Compound & System & Theory & Remark & Quadrupole coupling C_Q of ¹⁷O [MHz] & Field-gradient asymmetry η \\
\hline
underdense amorphous InGaZnO$_4$ of density 5.53 g/cm³ & O atom (bonded to 1 In, 1 Ga and 1 Zn; to 1 In, 1 Ga and 2 Zn without the defect; 1.64 Å from the defect) at interstitial H (charge +1; as a hydroxyl; nearest metals Zn at 2.4 Å, Zn at 2.5 Å, Zn at 2.7 Å, In at 3.1 Å and Ga at 3.4 Å) & DFT-r2SCAN & such values missed their lab check; a learned potential made the glass; includes a lasting rearrangement of the glass; the sign means little, as η is near 1 & 3.04 & 0.99 \\